{"formula": "GaSb", "sg": "F-43m", "case": "in tension along [110], other stresses relaxed", "xc": "r²SCAN", "d_min(Ga–Sb) at peak stress (neighbor pairs of the unstrained lattice) [Å]": 2.65, "largest separation of initially neighbouring gallium and antimony atoms at the highest stress reached [Å]": 2.90}